Calculated properties

- amorphous InGaZnO4 (a-InGaZnO4), O atom (bonded to 1 In, 1 Ga and 1 Zn; 2.42 Å from the defect) at interstitial H (charge +1; as a hydroxyl; nearest metals Ga at 2.4 Å, Zn at 2.5 Å, Zn at 2.7 Å, Zn at 2.8 Å and Ga at 3.0 Å): LAK on r2SCAN geometries (remark: such values missed their lab check; a learned potential made the glass) electric quadrupole coupling constant C_Q of the O-17 nucleus 4.99 MHz
- α-cristobalite SiO2(101) surface with a single-silanol density of 4.9 nm⁻², HfCl4 adsorbed, 1.63 nm² supercell: r2SCAN+rVV10 adsorption-induced change in cell dipole moment, positive with the positive end outward -0.65 e Å, ZPE correction to the adsorption energy 0.03 eV, entropy of adsorption in the harmonic approximation at 250 °C and 1 bar -191 J/(mol K)
- decomposition of adsorbed CC(O)CHCO to adsorbed OCCHCO and adsorbed atomic carbon on the Ru(10-11) surface: harmonic transition-state theory on optB88-vdW//rev-vdW-DF2 (remark: the same calculation in rev-vdW-DF2 missed its lab check on barriers) log10 of the rate constant of the forward reaction in s⁻¹ at 200 °C 5.7, log10 of the rate constant of the forward reaction in s⁻¹ at 300 °C 7.2, log10 of the rate constant of the forward reaction in s⁻¹ at 400 °C 8.3, log10(k_rev/s⁻¹) at 300 °C, per site at unit coverages -0.5